crystal & case & theory & remark & result \\
\hline
an isolated pair of neutral Rb and Tc atoms & lowest electronic state found, relative to the separate atoms & scalar-relativistic ωB97M-V & not checked against measurements & V(r = 2.4 Å) 0.324 eV; V(r = 2.6 Å) -0.241 eV; V(r = 2.8 Å) -0.593 eV \\
an isolated pair of neutral Cr and I atoms & lowest electronic state found, relative to the separate atoms & scalar-relativistic ωB97M-V & not checked against measurements & V(r = 2.2 Å) -2.083 eV \\
neutral Cl atom interacting with a neutral Fe atom in vacuum & lowest-lying state found, measured from the free-atom dissociation limit & scalar-relativistic PBE0 & not checked against measurements & V(r = 0.5 Å) 861.2 eV; V(r = 0.6 Å) 499.2 eV; V(r = 0.7 Å) 283.5 eV; V(r = 0.8 Å) 160.6 eV; V(r = 0.9 Å) 95.82 eV; V(r = 1 Å) 60.42 eV \\
pair of neutral He atoms in vacuum & lowest-lying state found, measured from the free-atom dissociation limit & scalar-relativistic ωB97M-V & the same calculation in r2SCAN missed its lab check on noble gases' repulsion below 80 eV & V(r = 0.25 Å) 88.12 eV; V(r = 0.3 Å) 65.17 eV; V(r = 0.35 Å) 50.87 eV; V(r = 0.4 Å) 40.59 eV; V(r = 0.45 Å) 32.97 eV; V(r = 0.5 Å) 27.11 eV \\
neutral P atom interacting with a neutral Zr atom in vacuum & lowest-lying state found, measured from the free-atom dissociation limit & scalar-relativistic CCSD(T) & not checked against measurements & V(r = 0.25 Å) 6739.6 eV; V(r = 0.3 Å) 4397.6 eV; V(r = 0.35 Å) 3038.8 eV; V(r = 0.4 Å) 2194.7 eV; V(r = 0.45 Å) 1600.0 eV; V(r = 0.5 Å) 1164.9 eV \\
an isolated pair of neutral Y and Hg atoms & lowest electronic state found, relative to the separate atoms & scalar-relativistic r2SCAN & not checked against measurements & V(r = 2.4 Å) 0.862 eV; V(r = 2.6 Å) 0.177 eV; V(r = 2.8 Å) -0.165 eV; V(r = 3 Å) -0.290 eV \\
neutral Be atom interacting with a neutral Sb atom in vacuum & lowest-lying state found, measured from the free-atom dissociation limit & scalar-relativistic r2SCAN & not checked against measurements & V(r = 0.4 Å) 832.6 eV; V(r = 0.45 Å) 619.2 eV; V(r = 0.5 Å) 472.1 eV; V(r = 0.6 Å) 280.1 eV; V(r = 0.7 Å) 168.5 eV; V(r = 0.8 Å) 104.1 eV \\
neutral H atom interacting with a neutral Cd atom in vacuum & lowest-lying state found, measured from the free-atom dissociation limit & scalar-relativistic r2SCAN & not checked against measurements & V(r = 0.05 Å) 9011.5 eV; V(r = 0.07 Å) 5628.7 eV; V(r = 0.1 Å) 3274.5 eV; V(r = 0.125 Å) 2262.2 eV; V(r = 0.15 Å) 1643.7 eV; V(r = 0.2 Å) 971.9 eV \\
neutral Co atom interacting with a neutral Ag atom in vacuum & lowest-lying state found, measured from the free-atom dissociation limit & scalar-relativistic LDA & not checked against measurements & V(r = 1.3 Å) 31.60 eV; V(r = 1.4 Å) 19.26 eV; V(r = 1.5 Å) 11.35 eV; V(r = 1.6 Å) 6.259 eV; V(r = 1.8 Å) 0.729 eV; V(r = 2 Å) -1.503 eV \\
neutral Co atom interacting with a neutral Pt atom in vacuum & lowest-lying state found, measured from the free-atom dissociation limit & scalar-relativistic LDA & not checked against measurements; lacks spin-orbit coupling, which matters here & V(r = 1.6 Å) 2.268 eV; V(r = 1.8 Å) -2.943 eV; V(r = 2 Å) -4.516 eV \\
neutral Sr atom interacting with a neutral Cd atom in vacuum & lowest-lying state found, measured from the free-atom dissociation limit & scalar-relativistic PBE0 & not checked against measurements & V(r = 1.3 Å) 62.98 eV; V(r = 1.4 Å) 43.64 eV; V(r = 1.5 Å) 30.72 eV; V(r = 1.6 Å) 21.99 eV; V(r = 1.8 Å) 11.91 eV; V(r = 2 Å) 6.792 eV \\
neutral Co atom interacting with a neutral Ir atom in vacuum & lowest-lying state found, measured from the free-atom dissociation limit & scalar-relativistic Hartree-Fock & not checked against measurements & V(r = 0.35 Å) 7433.0 eV; V(r = 0.4 Å) 5019.0 eV; V(r = 0.45 Å) 3510.5 eV; V(r = 0.5 Å) 2523.2 eV; V(r = 0.6 Å) 1352.0 eV; V(r = 0.7 Å) 732.6 eV \\
neutral Be atom interacting with a neutral Ar atom in vacuum & lowest-lying state found, measured from the free-atom dissociation limit & scalar-relativistic MP2 & not checked against measurements & V(r = 0.3 Å) 809.7 eV; V(r = 0.35 Å) 568.4 eV; V(r = 0.4 Å) 409.5 eV; V(r = 0.45 Å) 303.2 eV; V(r = 0.5 Å) 231.2 eV; V(r = 0.6 Å) 145.9 eV \\
neutral As atom interacting with a neutral Xe atom in vacuum & lowest-lying state found, measured from the free-atom dissociation limit & scalar-relativistic ωB97M-V & not checked against measurements & V(r = 2.2 Å) 2.924 eV; V(r = 2.4 Å) 1.808 eV; V(r = 2.6 Å) 1.376 eV; V(r = 2.8 Å) 0.880 eV; V(r = 3 Å) 0.470 eV; V(r = 3.25 Å) 0.195 eV \\
an isolated pair of neutral Ni and Bi atoms & lowest electronic state found, relative to the separate atoms & scalar-relativistic PBE0 & not checked against measurements; lacks spin-orbit coupling, which matters here & V(r = 1 Å) 196.4 eV; V(r = 1.1 Å) 123.4 eV; V(r = 1.2 Å) 77.78 eV; V(r = 1.3 Å) 49.12 eV; V(r = 1.4 Å) 30.95 eV; V(r = 1.5 Å) 19.36 eV \\
an isolated pair of neutral N and As atoms & lowest electronic state found, relative to the separate atoms & scalar-relativistic CCSD(T) & not checked against measurements & V(r = 1 Å) 32.32 eV; V(r = 1.1 Å) 15.78 eV; V(r = 1.2 Å) 5.855 eV; V(r = 1.3 Å) 0.163 eV; V(r = 1.4 Å) -2.882 eV; V(r = 1.5 Å) -4.301 eV \\